First-principles data

At the binary-encounter-Bethe (BEB) theory on G0W0 levels//ωB97X-D3(BJ) level, gaseous Cu(dmap)2 (name: bis(1-dimethylamino-2-propoxo)copper) (remark: not checked against measurements) shows a total electron-impact ionization cross section at 8 eV of 0.0320 Å², a total electron-impact ionization cross section at 10 eV of 0.703 Å², a total electron-impact ionization cross section at 12 eV of 2.02 Å², a total electron-impact ionization cross section at 15 eV of 5.52 Å², a total electron-impact ionization cross section at 20 eV of 13.5 Å² and a total electron-impact ionization cross section at 30 eV of 25.9 Å².
At the binary-encounter-Bethe (BEB) theory on G0W0 levels//ωB97X-D3(BJ) level, gaseous Rh(EtCp) (name: (ethylcyclopentadienyl)rhodium) (remark: not checked against measurements) shows a total electron-impact ionization cross section at 8 eV of 0.521 Å², a total electron-impact ionization cross section at 10 eV of 1.99 Å², a total electron-impact ionization cross section at 12 eV of 3.69 Å², a total electron-impact ionization cross section at 15 eV of 6.99 Å², a total electron-impact ionization cross section at 20 eV of 12.6 Å² and a total electron-impact ionization cross section at 30 eV of 20.2 Å².
According to binary-encounter-Bethe (BEB) theory on Hartree-Fock orbitals with an ωB97M-V threshold, gaseous Cr(CO)4(CNMe) (name: tetracarbonyl(methyl isocyanide)chromium) (remark: not checked against measurements; its ionization threshold is unsure) has a total electron-impact ionization cross section at 8 eV of 0.244 Å², a total electron-impact ionization cross section at 10 eV of 0.974 Å², a total electron-impact ionization cross section at 12 eV of 1.65 Å², a total electron-impact ionization cross section at 15 eV of 2.60 Å², a total electron-impact ionization cross section at 20 eV of 5.62 Å² and a total electron-impact ionization cross section at 30 eV of 11.9 Å².
At the binary-encounter-Bethe (BEB) theory on G0W0 levels//ωB97X-D3(BJ) level, gaseous Cr(CO)4(OH2) (name: aquatetracarbonylchromium) (remark: not checked against measurements) shows a total electron-impact ionization cross section at 8 eV of 0.209 Å², a total electron-impact ionization cross section at 10 eV of 0.931 Å², a total electron-impact ionization cross section at 12 eV of 1.59 Å², a total electron-impact ionization cross section at 15 eV of 2.64 Å², a total electron-impact ionization cross section at 20 eV of 6.19 Å² and a total electron-impact ionization cross section at 30 eV of 12.0 Å².
According to binary-encounter-Bethe (BEB) theory on G0W0 levels//ωB97X-D3(BJ), gaseous P(NH2)2 (name: diamidophosphorus) (remark: not checked against measurements) has a total electron-impact ionization cross section at 8 eV of 0.199 Å², a total electron-impact ionization cross section at 10 eV of 0.595 Å², a total electron-impact ionization cross section at 12 eV of 1.20 Å², a total electron-impact ionization cross section at 15 eV of 2.42 Å², a total electron-impact ionization cross section at 20 eV of 4.39 Å² and a total electron-impact ionization cross section at 30 eV of 7.19 Å².